Calculated properties

## monoclinic YScAlN3 in C2/c
HSE06 results
remark: doubtful: it includes the strain energy of another functional's geometry
ΔE_mix vs. Immm Sc2AlN3 and Immm Y2AlN3: 36.25 meV/atom